Calculated properties

GdFeSi (space group #129) by r²SCAN -> formation energy -0.52 eV/atom
Cu₈Mn₇PdO₁₆ (space group #2) by r2SCAN+U -> density 5.57 g/cm³, energy above competing phases 35 meV/atom
W3Mn3C (space group Fd-3m), (110) surface by r²SCAN -> surface energy 2.80 J/m2
YFe₅Al₇ (space group #44) by r²SCAN -> bulk modulus 120 GPa
Sc₂In (space group #194) by r²SCAN -> shear modulus 42 GPa, Young's modulus 106 GPa
HfMoN₂ (space group #194) by r²SCAN -> formation energy -0.98 eV/atom
ZnMn₂F₆ (space group #136) by r2SCAN+U -> largest atomic moment 4.26 μB, magnetisation 0.00 T, lead of parallel spins over the best other order -8 meV per magnetic atom
Li₂ZrN₂ (space group #164) by r2SCAN+rVV10 -> magnetic moment 0.00 μB/atom
La2ZnO4 (space group Pnma) by r2SCAN, without spin-orbit coupling, over all directions -> electron effective mass 0.63 m_e
Ca(SeCN)₂(001) (space group #15) by r²SCAN -> semilocal electron affinity 3.49 eV, semilocal ionisation energy 6.88 eV
monoclinic wolframite ScNbO₄, P at an interstitial site by r²SCAN (remark: with the framework broken) -> binding energy of one added P atom -4.51 eV
Ni₂Pd (space group #139), Li at an interstitial site by r²SCAN -> voltage for one added Li atom -1.98 V, volume that one added Li atom takes up 14.1 Å³, change of the cell's net moment with one Li atom added 0.64 μB
KAgSe (space group #129) by r2SCAN+rVV10 -> density 4.93 g/cm³, energy above competing phases 8 meV/atom, cohesive energy 3.06 eV/atom [expt.: density 4.84 g/cm³ (PbFCl type, X-ray density, X-ray diffraction)]
TaNb6Au (space group Pm-3), (201) surface by r²SCAN -> surface energy 2.39 J/m2
Cu₂ZrTe₃ (space group #12) by r²SCAN -> computed least direct gap 0.25 eV
stannite-type Cu₂MnGeSe₄ by r²SCAN -> magnetic moment 0.00 μB/atom
pyroxene-type BiGaO₃(010) by band alignment in G0W0 (on r2SCAN's bands) (remark: about 1.7 eV less on a face of like energy) -> barrier for electrons from GaAs by G0W0 at the most stable face 1.79 eV
Sc₂Mg₃Tl₃ (space group #123) by r²SCAN -> formation energy -0.16 eV/atom
La₂Ir₃Al₅(010) (space group #72) by r²SCAN (remark: on (010), O next to Al and La, H to Ir) -> energy of H2O's fragments side by side in r2SCAN -2.38 eV
PrPt₃Cu₂ (space group #191) by RPBE (remark: +1.25 eV on another face) -> adsorption energy of O less that of CO by RPBE 1.618 eV
Y₂In (space group #62), spin-paired calculation by r²SCAN -> formation energy -0.48 eV/atom
Zn₂TeS (space group #8) by HSE06 -> computed band gap 2.10 eV [expt.: ZnS0.5Te0.5 (alloy): band gap 2.36 eV]
ZnMnSi2O6 (space group P21/c), (120) surface by r²SCAN -> surface energy 1.03 J/m2
Mg₁₅BeSn₁₆O₄₈ (space group #146) by r2SCANh -> volume 11.2 Å³/atom
Ag₅BiO₄ (space group #14) by the study of doping limits (r2SCAN, against HSE06's band edges) -> n-type doping limit below the conduction-band bottom 0.92 eV, p-type doping limit above the valence-band top 0.39 eV
Cu₂Ga₂Te₃Se (space group #5) by HSE06 -> computed least direct gap 1.27 eV, computed band gap with spin-orbit coupling 1.08 eV
Mg2HgTe3 (space group I-4m2) by G0W0@r2SCAN (with r2SCAN's spin-orbit coupling added) -> computed least direct gap by G0W0 with spin-orbit coupling 1.96 eV, computed excess of the least direct gap over the band gap by G0W0 with spin-orbit coupling 0.00 eV
CaPd₂Ag(114) (space group #139) by PBEsol -> surface energy 1.00 J/m2
scheelite-type SrMoO₄ by r²SCAN -> depth of the self-trapped electron's level 1.76 eV, electron self-trapping energy 0.75 eV
K2U2O7 (space group P21/c) by HSE06 -> computed least direct gap 3.61 eV
Ba₃V₂O₈ (space group #166) by r²SCAN -> depth of the self-trapped hole's level 1.49 eV, hole self-trapping energy 0.58 eV
ThMgPb(112) (space group #139) by r²SCAN -> surface energy 0.92 J/m2